Simulation summary

With r²SCAN, we obtain for a Zn atom (bonded to 4 O at 1.91 to 2.04 Å) in amorphous Ga-Zn oxide (Ga:Zn = 5:1) (defect-free, quenched sample 1) (remark: such values missed their lab check; a learned potential made the glass) a ⁶⁷Zn quadrupolar coupling constant C_Q of 16.5 MHz and a quadrupolar asymmetry parameter η_Q of 0.51.

Calculations on a Zn atom (bonded to 3 O; to 4 O without the defect; 1.74 Å from the defect) at an O vacancy (charge 0; the missing O was bonded to 1 In and 3 Zn; nearest metals In at 1.3 Å, Zn at 1.7 Å, Zn at 2.4 Å, Zn at 2.6 Å and Zn at 3.5 Å) in amorphous In-Zn mixed oxide with a molar In-to-Zn ratio of 1:2 with r²SCAN (remark: such values missed their lab check; a learned potential made the glass) yield a ⁶⁷Zn quadrupolar coupling constant C_Q of -17.9 MHz and a quadrupolar asymmetry parameter η_Q of 0.68.

With r²SCAN, we obtain for a Zn atom (bonded to 4 O; to 5 O without the defect; 2.61 Å from the defect) at an O vacancy (charge 0; the missing O was bonded to 2 Ga and 2 Zn; nearest metals Ga at 1.4 Å, Ga at 1.6 Å, Zn at 2.1 Å, Zn at 2.6 Å and Ga at 3.4 Å) in amorphous Ga-Zn mixed oxide with a molar Ga-to-Zn ratio of 2:1 (remark: such values missed their lab check; a learned potential made the glass) a ⁶⁷Zn quadrupolar coupling constant C_Q of -28.3 MHz and a quadrupolar asymmetry parameter η_Q of 0.71.

Calculations on a Zn atom (bonded to 6 O; 2.97 Å from the defect) at interstitial H (charge +1; as a hydroxyl; nearest metals Ga at 2.3 Å, Ga at 2.3 Å, Zn at 2.7 Å, In at 2.8 Å and Zn at 3.0 Å) in amorphous In-Ga-Zn oxide (In:Ga:Zn = 2:1:2) with LAK on r2SCAN geometries (remark: such values missed their lab check; a learned potential made the glass) yield a ⁶⁷Zn quadrupolar coupling constant C_Q of 7.7 MHz.

Calculations on a Zn atom (bonded to 4 O; 3.94 Å from the defect) at interstitial H (charge -1; as a hydroxyl; nearest metals Zn at 2.4 Å, Ga at 2.5 Å, Zn at 2.5 Å, Zn at 2.5 Å and Ga at 3.0 Å) in amorphous Ga-Zn oxide (Ga:Zn = 1:2) with r²SCAN (remark: such values missed their lab check; a learned potential made the glass; metals trap two of the electrons, and in HSE06 such forms are almost never as stable as charge +1; the sign means little, as η is near 1) yield a ⁶⁷Zn quadrupolar coupling constant C_Q of -24.9 MHz and a quadrupolar asymmetry parameter η_Q of 0.96.

Calculations on a Zn atom (bonded to 4 O; 3.65 Å from the defect) at interstitial H (charge -1; as H on metal; nearest metals Zn at 1.6 Å, In at 2.1 Å, Ga at 2.7 Å, In at 2.8 Å and In at 3.3 Å) in a-InGaZnO (In:Ga:Zn = 2:2:1) with LAK on r2SCAN geometries (remark: such values missed their lab check; a learned potential made the glass; usually not the lowest form at this charge; includes a lasting rearrangement of the glass) yield a ⁶⁷Zn quadrupolar coupling constant C_Q of -16.2 MHz.

Calculations on a Zn atom (bonded to 4 O; 2.14 Å from the defect) at an O vacancy (charge 0; the missing O was bonded to 1 In, 1 Ga and 2 Zn; nearest metals Ga at 1.5 Å, In at 2.0 Å, Zn at 2.1 Å, Zn at 2.8 Å and Zn at 2.9 Å) in a-InGaZnO (In:Ga:Zn = 5:1:6) with r²SCAN (remark: such values missed their lab check; a learned potential made the glass; the sign means little, as η is near 1) yield a ⁶⁷Zn quadrupolar coupling constant C_Q of -20.2 MHz and a quadrupolar asymmetry parameter η_Q of 0.99.

Calculations on a Zn atom (bonded to 4 O at 1.89 to 2.02 Å) in amorphous InGaZnO4 of low density (5.53 g/cm³) (defect-free, quenched sample 7) with r²SCAN (remark: such values missed their lab check; a learned potential made the glass) yield a ⁶⁷Zn quadrupolar coupling constant C_Q of 30.4 MHz and a quadrupolar asymmetry parameter η_Q of 0.52.

With HSE06 on r2SCAN geometries, we obtain for a Zn atom (bonded to 4 O; 2.46 Å from the defect) at an O vacancy holding two H (charge +2; as one H on metal and a hydroxyl; the missing O was bonded to 2 In and 1 Zn; nearest metals Zn at 1.9 Å, In at 2.0 Å, In at 2.3 Å, In at 3.2 Å and In at 3.4 Å) in amorphous In-Zn mixed oxide with a molar In-to-Zn ratio of 1:1 (remark: such values missed their lab check; a learned potential made the glass) a ⁶⁷Zn quadrupolar coupling constant C_Q of -17.8 MHz.

With HSE06 on r2SCAN geometries, we obtain for a Zn atom (bonded to 4 O; 3.16 Å from the defect) at an O vacancy (charge +2; the missing O was bonded to 2 In and 1 Zn; nearest metals In at 2.2 Å, Zn at 2.4 Å, In at 2.4 Å, In at 3.1 Å and Zn at 3.2 Å) in a-InGaZnO (In:Ga:Zn = 2:1:1) (remark: such values missed their lab check; a learned potential made the glass) a ⁶⁷Zn quadrupolar coupling constant C_Q of 48.7 MHz.

With HSE06 on r2SCAN geometries, we obtain for a Zn atom (bonded to 4 O at 1.93 to 2.09 Å) in a-InGaZnO (In:Ga:Zn = 1:3:2) (pristine, quenched model 1) (remark: such values missed their lab check; a learned potential made the glass; the sign means little, as η is near 1) a ⁶⁷Zn quadrupolar coupling constant C_Q of 19.6 MHz.

With r²SCAN, we obtain for a Zn atom (bonded to 4 O at 1.99 to 2.03 Å) in a-InGaZnO (In:Ga:Zn = 1:4:1) (pristine, quenched model 2) (remark: such values missed their lab check; a learned potential made the glass) a ⁶⁷Zn quadrupolar coupling constant C_Q of 17.6 MHz and a quadrupolar asymmetry parameter η_Q of 0.56.